Simulation summary

PBE gives SnGe in P63mc a Voigt–Reuss–Hill shear modulus of 28.67 GPa, an aggregate Young's modulus Y (VRH) of 71.39 GPa, a relative energy E_rel (reference: Pmma structure) of -14.13 meV atom⁻¹, a Poisson's ratio (Voigt–Reuss–Hill average) of 0.245, a calculated Vickers hardness (empirical relation) of 4.330 GPa and a longitudinal sound velocity vl (polycrystalline) of 3.993 km s⁻¹.
MACE-MPA-0 (machine-learned potential) gives MnCo3Fe4 in Cmmm a Voigt–Reuss–Hill shear modulus of 90.88 GPa, an aggregate Young's modulus Y (VRH) of 233.2 GPa, a Poisson's ratio (Voigt–Reuss–Hill average) of 0.283, a longitudinal sound velocity vl (polycrystalline) of 6.070 km s⁻¹, a polycrystalline transverse sound velocity of 3.340 km s⁻¹ and an elastic Debye temperature θD of 489.7 K.
MACE-MPA-0 (machine-learned potential) predicts that Al4CoCd in Pmma has a Voigt–Reuss–Hill shear modulus of 31.77 GPa, an aggregate Young's modulus Y (VRH) of 84.37 GPa, a Poisson's ratio (Voigt–Reuss–Hill average) of 0.328, a longitudinal sound velocity vl (polycrystalline) of 5.143 km s⁻¹, a polycrystalline transverse sound velocity of 2.603 km s⁻¹ and an elastic Debye temperature θD of 341.3 K.
PET-OMat-S (machine-learned potential) gives Cu3Au in Pm-3m (on the lattice of AuAg3) a Voigt–Reuss–Hill shear modulus of 4.87 GPa, an aggregate Young's modulus Y (VRH) of 13.97 GPa, an elastic modulus C11 of 46.33 GPa, an elastic modulus C12 of 29.96 GPa and an elastic modulus C44 of 3.39 GPa. Experiment gives unstrained Cu3Au (fcc, Fm-3m) a Young's modulus of 114.74 GPa (polycrystal).